crystal & symmetry & expt. & theory & remark & result \\
\hline
SrMg$_{4}$S$_{2}$O$_{3}$ & Cm, monoclinic & - & PBEsol & - & shear modulus (VRH average) 22.92 GPa; Hill Young's modulus E$_{H}$ 62.05 GPa; max. Γ phonon freq. (computed cell) 558.6 1/cm; ν$_{VRH}$ 0.354; polycrystalline longitudinal sound velocity 5.709 km s⁻¹; transverse wave speed c$_{T}$ in a polycrystalline solid 2.716 km s⁻¹ \\
HgSnAs$_{2}$ & I$\bar{4}$2d, tetragonal & - & PBEsol & - & shear modulus (VRH average) 23.65 GPa; Hill Young's modulus E$_{H}$ 62.08 GPa; elastic constant C$_{11}$ 75.19 GPa; elastic constant C$_{12}$ 45.28 GPa; elastic constant C$_{13}$ 45.42 GPa; elastic constant C$_{33}$ 74.23 GPa \\
open-framework Si (Si24) & Cmcm & Si (Fd-3m): shear modulus 68.9 GPa, Young's modulus 160 GPa (298 K), longitudinal speed of sound 9101 m/s; Si (cubic, Fd-3m): Knoop hardness 1150 kgf/mm² (298 K); Si (phase not stated): Poisson's ratio 0.22 (isotropic average) & PBEsol & - & shear modulus (VRH average) 46.47 GPa; Hill Young's modulus E$_{H}$ 117.2 GPa; ν$_{VRH}$ 0.261; Vickers hardness (empirical model) 7.017 GPa; polycrystalline longitudinal sound velocity 8.151 km s⁻¹ \\
LaY3Ag4Te8 & P1 & - & MACE-MPA-0+D3(BJ) (machine-learned potential) & - & shear modulus (VRH average) 21.70 GPa; Hill Young's modulus E$_{H}$ 55.90 GPa; max. Γ phonon freq. (computed cell) 179.6 1/cm; energy of mixing ΔE$_{mix}$ (reference states: YAgTe$_{2}$ and LaAgTe$_{2}$, both in space group P212121) 3.193 meV per atom; ν$_{VRH}$ 0.288; polycrystalline longitudinal sound velocity 3.317 km s⁻¹ \\
La2CoRhSi6 & Amm2 & - & MACE-MPA-0 (machine-learned potential) & - & shear modulus (VRH average) 63.16 GPa; Hill Young's modulus E$_{H}$ 162.1 GPa; max. Γ phonon freq. (computed cell) 361.2 1/cm; energy of mixing ΔE$_{mix}$ (reference states: LaCoSi$_{3}$ and LaRhSi$_{3}$, both in space group I4mm) 1.141 meV per atom; ν$_{VRH}$ 0.283; polycrystalline longitudinal sound velocity 6.037 km s⁻¹ \\
monoclinic Sb4SSeTe4 & Cm, no. 8 & - & rVV10 & - & shear modulus (VRH average) 14.75 GPa; Hill Young's modulus E$_{H}$ 38.89 GPa; ν$_{VRH}$ 0.318 \\
Na2YBiTeSe3 & Pm & - & PBEsol & - & shear modulus (VRH average) 21.86 GPa; Hill Young's modulus E$_{H}$ 54.57 GPa; max. Γ phonon freq. (computed cell) 189.7 1/cm; energy of mixing ΔE$_{mix}$ (reference states: Na$_{2}$YBiSe$_{4}$ and Na$_{2}$YBiTe$_{4}$, both in space group P2/m) 5.424 meV per atom; ν$_{VRH}$ 0.248; polycrystalline longitudinal sound velocity 3.472 km s⁻¹ \\
ZrOsIrAl & F$\bar{4}$3m, cubic & - & PET-OMAD-S (machine-learned potential) & - & shear modulus (VRH average) 105.8 GPa; Hill Young's modulus E$_{H}$ 273.4 GPa; elastic constant C$_{11}$ 347.1 GPa; elastic constant C$_{12}$ 156.3 GPa; elastic constant C$_{44}$ 113.3 GPa; ν$_{VRH}$ 0.293 \\
InAuI$_{2}$ & C2/m, monoclinic & - & PBEsol & - & shear modulus (VRH average) 5.68 GPa; Hill Young's modulus E$_{H}$ 15.19 GPa; ν$_{VRH}$ 0.336; polycrystalline longitudinal sound velocity 1.923 km s⁻¹; transverse wave speed c$_{T}$ in a polycrystalline solid 0.956 km s⁻¹; Debye temperature derived from elastic moduli 95.21 K \\
WRu$_{2}$Pd & P4/mmm, tetragonal & - & SevenNet-0 (machine-learned potential) & - & shear modulus (VRH average) 70.35 GPa; Hill Young's modulus E$_{H}$ 195.8 GPa; elastic constant C$_{11}$ 398.0 GPa; elastic constant C$_{12}$ 220.7 GPa; elastic constant C$_{13}$ 286.6 GPa; elastic constant C$_{33}$ 325.5 GPa \\
NaGeSb & R3m & - & SevenNet-l3i5+D3(BJ) (machine-learned potential) & doubtful: it relaxed to a cell whose proportions differ from the given one's by over 8% & shear modulus (VRH average) 11.77 GPa; Hill Young's modulus E$_{H}$ 30.60 GPa; elastic constant C$_{11}$ 44.96 GPa; elastic constant C$_{12}$ 21.60 GPa; elastic constant C$_{13}$ 14.97 GPa; elastic constant C$_{33}$ 38.25 GPa \\
Ti$_{2}$PdAl$_{3}$ & R$\bar{3}$m, rhombohedral & - & EAM (force field) & doubtful: it relaxed to a cell whose proportions differ from the given one's by over 8% & shear modulus (VRH average) 28.64 GPa; Hill Young's modulus E$_{H}$ 75.48 GPa; elastic constant C$_{11}$ 106.8 GPa; elastic constant C$_{12}$ 52.62 GPa; elastic constant C$_{13}$ 48.96 GPa; elastic constant C$_{33}$ 106.3 GPa \\
Cs$_{2}$KCoH$_{6}$ & Fm$\bar{3}$m, cubic & - & MACE-MPA-0 (machine-learned potential) & - & shear modulus (VRH average) 10.98 GPa; Hill Young's modulus E$_{H}$ 28.44 GPa; elastic constant C$_{11}$ 34.70 GPa; elastic constant C$_{12}$ 17.46 GPa; elastic constant C$_{44}$ 12.90 GPa; ν$_{VRH}$ 0.296 \\
Ca$_{2}$La$_{4}$Pd$_{3}$Pt$_{3}$ & I4/mmm, tetragonal & - & PET-OMat-S (machine-learned potential) & - & shear modulus (VRH average) 20.75 GPa; Hill Young's modulus E$_{H}$ 56.17 GPa; max. Γ phonon freq. (computed cell) 187.2 1/cm; energy of mixing ΔE$_{mix}$ (reference states: CaLa$_{2}$Pd$_{3}$ and CaLa$_{2}$Pt$_{3}$, both in space group P4/mmm) -7.805 meV per atom; ν$_{VRH}$ 0.353; polycrystalline longitudinal sound velocity 3.206 km s⁻¹ \\
triclinic Hf2SnSTeSe4 & P1 & - & r²SCAN+D3(BJ) & doubtful: it relaxed to a cell whose proportions differ from the given one's by over 8% & shear modulus (VRH average) 17.53 GPa; Hill Young's modulus E$_{H}$ 43.75 GPa; max. Γ phonon freq. (computed cell) 293.5 1/cm; energy of mixing ΔE$_{mix}$ (reference states: Hf$_{2}$SnSSe$_{5}$ and Hf$_{2}$SnSTe$_{5}$, both in space group Cm) 3.726 meV per atom; ν$_{VRH}$ 0.248 \\
Li$_{6}$S$_{2}$Se & I4/mmm, tetragonal & - & PET-OMAD-S+D3(BJ) (machine-learned potential) & - & shear modulus (VRH average) 33.63 GPa; Hill Young's modulus E$_{H}$ 80.27 GPa; elastic constant C$_{11}$ 89.49 GPa; elastic constant C$_{12}$ 18.43 GPa; elastic constant C$_{13}$ 23.05 GPa; elastic constant C$_{33}$ 84.89 GPa \\
Al$_{2}$SSe$_{2}$ & Imm2, orthorhombic & - & PET-MAD-S 1.6+D3(BJ) (machine-learned potential) & - & shear modulus (VRH average) 23.72 GPa; Hill Young's modulus E$_{H}$ 58.55 GPa; ν$_{VRH}$ 0.234; polycrystalline longitudinal sound velocity 4.468 km s⁻¹; transverse wave speed c$_{T}$ in a polycrystalline solid 2.632 km s⁻¹; Debye temperature derived from elastic moduli 302.5 K \\
YPdP & P6$_{3}$/mmc, hexagonal & - & PBEsol & - & shear modulus (VRH average) 51.08 GPa; Hill Young's modulus E$_{H}$ 135.0 GPa; elastic constant C$_{11}$ 235.7 GPa; elastic constant C$_{12}$ 124.0 GPa; elastic constant C$_{13}$ 83.27 GPa; elastic constant C$_{33}$ 141.0 GPa \\
ZrPtPdAu & Pmmm, orthorhombic & - & MACE-MPA-0 (machine-learned potential) & doubtful: the cell is unstable against strain in DFT & shear modulus (VRH average) 57.92 GPa; Hill Young's modulus E$_{H}$ 157.5 GPa; ν$_{VRH}$ 0.359; polycrystalline longitudinal sound velocity 4.299 km s⁻¹; transverse wave speed c$_{T}$ in a polycrystalline solid 2.013 km s⁻¹; Debye temperature derived from elastic moduli 261.8 K \\
Sc3CSn & Pm-3m & - & PET-OMAD-S (machine-learned potential) & - & shear modulus (VRH average) 82.94 GPa; Hill Young's modulus E$_{H}$ 196.2 GPa; elastic constant C$_{11}$ 231.7 GPa; elastic constant C$_{12}$ 38.98 GPa; elastic constant C$_{44}$ 75.04 GPa; max. Γ phonon freq. (computed cell) 547.1 1/cm \\
AgZnVO4 & I-4 & - & PBEsol & - & shear modulus (VRH average) 15.49 GPa; Hill Young's modulus E$_{H}$ 43.01 GPa; elastic constant C$_{11}$ 80.21 GPa; elastic constant C$_{12}$ 47.94 GPa; elastic constant C$_{13}$ 59.84 GPa \\
RhCuAg$_{4}$ & Pmmm, orthorhombic & - & SevenNet-0 (machine-learned potential) & - & shear modulus (VRH average) 13.93 GPa; Hill Young's modulus E$_{H}$ 39.88 GPa; ν$_{VRH}$ 0.431; polycrystalline longitudinal sound velocity 3.387 km s⁻¹; transverse wave speed c$_{T}$ in a polycrystalline solid 1.175 km s⁻¹; Debye temperature derived from elastic moduli 156.6 K \\
IrF$_{3}$ & R$\bar{3}$c, rhombohedral & - & PBEsol & - & shear modulus (VRH average) 29.13 GPa; Hill Young's modulus E$_{H}$ 75.85 GPa; elastic constant C$_{11}$ 95.36 GPa; elastic constant C$_{12}$ 32.83 GPa; elastic constant C$_{13}$ 56.88 GPa; elastic constant C$_{33}$ 97.28 GPa \\
MgNi2Cu3 & P6/mmm & - & PET-OMat-S (machine-learned potential) & - & shear modulus (VRH average) 61.15 GPa; Hill Young's modulus E$_{H}$ 156.9 GPa; elastic constant C$_{11}$ 197.5 GPa; elastic constant C$_{12}$ 80.91 GPa; elastic constant C$_{13}$ 71.16 GPa; elastic constant C$_{33}$ 245.0 GPa \\